Computed values

amorphous SiO2 with 4.1 OH/nm², band of the Si-O stretch of O bonded to Hf and Si (mixed with the symmetric Hf-O stretch of O bonded to Hf and Si; the higher in wavenumber of 2 such; one mode per cell) at the reacting site after the step O-H* + O-HfI3* → (O)2HfI2* + HI (earlier: HfI4 binds at O-H and loses I as HI), cell covering 1.5 square nanometres by PBEsol (remark: one small patch, and a learned potential made the glass; the product may have lower forms) → bond length averaged over the stretching bonds 1.630 Å
iridium (Ir) (space group Fm-3m, #225), random substitution of iridium by gallium, defect-to-lattice-site ratio 12.0:100, frozen ions, orientationally averaged by PBEsol + Kubo-Greenwood → residual resistivity ρ0 51.3 μΩ·cm, ρ_res/c (c = defect concentration) 4.3 μΩ cm per % of sites
CoSi (space group P213), free-standing 0.62 nm thick (110) film, 12 atomic layers, both faces Si-terminated and cut 0.58 Å above the next Co/Si layer, with 3.7 F atoms/nm² adsorbed in an ordered layer on the top face, 300 K, current along [001], by projection on atomic spheres by r2SCAN (remark: magnetic here, unlike the bulk, perhaps spuriously; functionals differ widely on its moments; very sensitive to the Fermi level) → ballistic conductance fraction on the F adatoms 0.6 %, proportion of the total ballistic conductance G_bal in atomic plane 1 from the top (a plane of silicon) 1.0 %, fraction of the ballistic conductance carried by layer 2 from the top (Co/Si) 11.7 %, proportion of the total ballistic conductance G_bal in atomic plane 3 from the top (a plane of cobalt) 21.6 %, proportion of the total ballistic conductance G_bal in atomic plane 4 from the top (a plane of cobalt) 13.0 %, fraction of the ballistic conductance carried by layer 5 from the top (Co/Si) 11.8 %
reaction 2 Ni(PF3)4(g) + 27 [Al(CH3)2Cl]2(g) + 57/2 H2(g) → Ni2Al3(s) + 24 Al(CH3)2F(g) + 27 Al(CH3)Cl2(g) + 33 CH4(g) + 8 PH3(g) by optB88-vdW//rev-vdW-DF2 (remark: this method missed its lab check, putting depositions too far uphill) → electronic contribution to the reaction energy -3.47 eV, reaction free energy at 200 °C with each gas at 1 bar -31.26 eV, reaction free energy at 300 °C with each gas at 1 bar -37.16 eV, reaction free energy at 400 °C with each gas at 1 bar -42.87 eV
MgZnO2 (Pmc21) with 6.25% of the O sites occupied by H (2.6×10²¹ cm⁻³), ordered alloy, periodic array of neutral dopants, site beside 2 Mg and 2 Zn, at the undoped r2SCAN lattice, site symmetry m, no spin-orbit coupling by TASK on r2SCAN geometries (remark: the same calculation in HSE06 missed its lab check; another form is close in energy, and other methods may prefer it) → calculated shift in bandgap energy from the undoped to the doped crystal (host-like band edges) 0.382 eV
MoF5 adsorbed on Mo(110) with a precoverage of 7.1 CH3 nm⁻², 1.12 nm² of surface per periodic cell by rev-vdW-DF2 (remark: the layer rearranges into a higher form than its reference, and a lower one may exist) → shortest bond between an Mo atom of the adsorbate and an Mo atom of the surface 2.64 Å, nearest surface Mo distance from adsorbate F 2.15 Å, longest intra-adsorbate Mo-F bond length 2.04 Å
the product complex of the gas-phase protolysis AlHF2 + H2 → AlH2F + HF, singlet by ωB97X-D3(BJ) → entropy difference ΔS vs. free reactants (298 K, 1 bar) -103.6 J/(mol K), sum of Hirshfeld atomic charges Σq over the fragment from reactant 1 -0.07 e
O vacancy near the interface of HfO2/SiO2 on the Si(001) substrate, 0.8 Å into amorphous SiO2 from interface 3 (second SiO2/HfO2 interface), site bonded to 2 Hf and 1 Si by HSE06 (remark: one site in one model; the defect moves or rebonds away from this site; not converged with the cell's size; this method missed its lab check) → effective U for charge state +1 -1.29 eV
Ta(CH3O)2(CH3)Cl2 + CH3OH → Ta(CH3O)3Cl2 + CH4 protolysis transition state in the gas phase, singlet reaction channel by ωB97X-D3(BJ) → forming H–C bond length 1.43 Å, Mayer's bond order for the nascent hydrogen-carbon bond 0.39
amorphous indium-gallium oxide (1:1 In:Ga), O atom (bonded to 2 In and 1 Ga; 2.58 Å from the defect) at an O vacancy holding one H (charge -1; as H on metal; the missing O was bonded to 2 In and 1 Ga; nearest metals Ga at 1.5 Å, In at 1.8 Å, In at 2.3 Å, Ga at 3.0 Å and Ga at 3.3 Å) by LAK on r2SCAN geometries (remark: such values missed their lab check; a learned potential made the glass; it may ionize in a larger cell; metals trap two of the electrons, and in HSE06 such forms are almost never as stable as charge +1; the sign means little, as η is near 1) → ¹⁷O quadrupolar coupling constant C_Q -5.82 MHz
InGaZnO4:B (R3m, 25% substitution on the Zn site, [B] = 3.1×10²¹ cm⁻³), non-SOC calculation, crystal with distinct Ga and Zn layers, ordered array of charge-neutral dopants, local symmetry Cs, undoped lattice constants from r2SCAN by TASK on r2SCAN geometries (remark: not checked against measurements; the host is distorted throughout the cell; another form is close in energy, and other methods may prefer it) → penetration of the Fermi level into the rigid conduction band of the undoped host filled with as many electrons 1.899 eV, DOS at the Fermi level in the rigid-band approximation (undoped host, same electron density) 3.3e+21 per eV per cm³
gallium monoarsenide (GaAs), H interstitial adjacent to a substitutional Mg impurity at the Ga site (H_{i}–Mg_{Ga}), charge 0, atom: As with 3 Ga at 2.42 to 2.43 Å and 1 Mg at 2.48 Å, 2.5 Å from the defect by r2SCAN ΔSCF (remark: such values missed their lab check; one k-point can split like atoms by about 0.3 eV) → ΔEB(As 3d) relative to the perfect crystal -0.39 eV, initial-state component of the arsenic 3d XPS chemical shift, referenced to the defect-free host -0.49 eV, final-state contribution to the As 3d core-level shift relative to the perfect crystal 0.10 eV
alpha-Al2O3 (space group R-3c), Si on Al's site next to interstitial H, net spin 1 μB at charge -1 and 0 μB at charge -2, in a metastable form at charge -1 by r2SCAN (remark: it has rearranged away from the named sites; this method missed its lab check) → charge-state transition level (1−/2−) referenced to the VBM 5.77 eV, charge-state transition level (1−/2−) under the CBM 1.38 eV
amorphous In-Ga-Zn oxide (In:Ga:Zn = 3:2:1), O atom (bonded to 3 In and 1 Zn; 3.19 Å from the defect) at an O vacancy holding one H (charge -1; as H on metal; the missing O was bonded to 1 In, 1 Ga and 1 Zn; nearest metals Zn at 1.9 Å, Ga at 1.9 Å, In at 2.2 Å, Ga at 3.2 Å and In at 3.7 Å) by HSE06 on r2SCAN geometries (remark: such values missed their lab check; a learned potential made the glass; metals trap two of the electrons, and in HSE06 such forms are almost never as stable as charge +1) → ¹⁷O quadrupolar coupling constant C_Q 2.73 MHz
wurtzite GaN (space group P63mc), Cd on Ga's site next to Sc on Ga's site, charge 0, spin 1/2, about Cs symmetry, nucleus: Sc with 4 N at 2.04 to 2.07 Å, part of the defect, 5.2 Å from the atom with the most spin by HSE06 (remark: not checked against measurements) → scandium-45 quadrupole coupling constant (QCC) -8.53 MHz, η_EFG 0.54
reaction Ru(dmpd)2* + O* → Ru(CH3C(CH2)CHC(CH2)CH2)(dmpd)* + OH* on Ru(10-15) precovered with 5.9 O per nm², 1.69 nm² cell, dmpd: 2,4-dimethylpentadienyl by r2SCAN+rVV10//rev-vdW-DF2 (remark: the same calculation in rev-vdW-DF2 missed its lab check on clean surfaces' barriers; the layer rearranges into a higher form than its reference, and a lower one may exist; the search may have missed a lower arrangement of the layer; it binds differently on the clean surface; the clean surface's cell may differ in width) → change in transition-state energy from the clean surface, with both energies relative to the gas 1.99 eV
aqueous-phase Si–N bond cleavage by H2O in the silicon nitride model cluster SiF3-N(SiH3)2, no further explicit waters, etchant at 1 mol/L, associative path by ωB97M-V/SMD//B3LYP-D4 (remark: this method missed its lab check; ωB97M-V's Si-N barriers are far below those from measured etch rates) → gas-phase electronic contribution to the activation free energy at 25 °C 98.1 kJ mol⁻¹, continuum solvation contribution to ΔG‡ at 25 °C -11.7 kJ mol⁻¹, zero-point component ΔE_ZPE of the Gibbs activation energy at 25 °C -0.3 kJ mol⁻¹, thermal enthalpy term ΔH‡_therm of the Gibbs energy of activation at 25 °C -3.5 kJ mol⁻¹, entropic contribution (−TΔS‡) to the Gibbs free energy of activation at 25 °C 31.4 kJ mol⁻¹
gaseous IrO3, name: iridium trioxide by binary-encounter-Bethe (BEB) theory on G0W0 levels//ωB97X-D3(BJ) (remark: not checked against measurements) → total electron-impact ionization cross section at 100 eV 9.23 Å², total electron-impact ionization cross section at 200 eV 8.00 Å², total electron-impact ionization cross section at 500 eV 5.05 Å², total electron-impact ionization cross section at 1000 eV 3.16 Å²
gaseous GeCl2(OH2), name: aquadichlorogermanium by binary-encounter-Bethe (BEB) theory on Hartree-Fock orbitals with an ωB97M-V threshold (remark: this method missed its lab check) → maximum total EI cross section 11.8 Å²
clean C54 TiSi2(001) surface, O atom (bonded to C and Si, and to Ti of the surface; one of 2 alike) of intact adsorbed Si(OEt)4, at a coverage of 0.64/nm² by r2SCAN ΔSCF on r2SCAN+rVV10 geometries (remark: not checked against measurements; the thin slab distorts; the surface is metastable, as it has a lower form) → core-level O 1s binding-energy shift (relative to O bonded to C and Si in gaseous Si(OEt)4, after adding the adsorbate-free surface's work function) -2.06 eV, initial-state part of the O 1s shift (relative to O bonded to C and Si in gaseous Si(OEt)4, after adding the adsorbate-free surface's work function) 0.72 eV, final-state (screening) part of the O 1s shift (relative to O bonded to C and Si in gaseous Si(OEt)4, after adding the adsorbate-free surface's work function) -2.78 eV
reaction cyclo[CH(Si)CHCHCHCH]* → (Cp)* + Si* on Si-terminated HfSi(210) (axes b < c < a) by harmonic transition-state theory on RPBE//rev-vdW-DF2 (remark: the barrier may be too low, as DFT didn't follow the whole path) → log10(k1/s⁻¹), forward step, T = 200 °C 11.2, log10(k1/s⁻¹), forward step, T = 300 °C 11.5, log10(k1/s⁻¹), forward step, T = 400 °C 11.8, log10 of the reverse rate coefficient in s⁻¹ per surface site at 300 °C, for unit coverages of the reacting species 4.4
monoclinic ZrO2 (space group P21/c), Hf on Zr's site next to interstitial H, charge +1, atom: Hf with 7 O at 2.07 to 2.18 Å and 1 H at 2.35 Å, part of the defect by r2SCAN → QTAIM atomic charge of Hf in the ground state 2.64 e
Cl at the Σ11 (113)[1-10] symmetric tilt grain boundary in bcc W, one solute atom per 1.00 nm² by r2SCAN (remark: not checked against measurements) → surface binding energy of the solute relative to a substitutional site in bulk W, negative for binding, for the site inherited from the cleaved boundary -7.93 eV
amorphous In-Ga-Zn oxide (In:Ga:Zn = 1:3:6), O atom (bonded to 2 Ga and 1 Zn; 2.92 Å from the defect) at an O vacancy (charge 0; the missing O was bonded to 1 Ga and 3 Zn; nearest metals Zn at 1.4 Å, Ga at 1.6 Å, Zn at 2.4 Å, Zn at 2.6 Å and Zn at 3.3 Å) by r2SCAN (remark: such values missed their lab check; a learned potential made the glass; includes a lasting rearrangement of the glass) → ¹⁷O quadrupolar coupling constant C_Q 5.70 MHz, quadrupolar asymmetry 0.51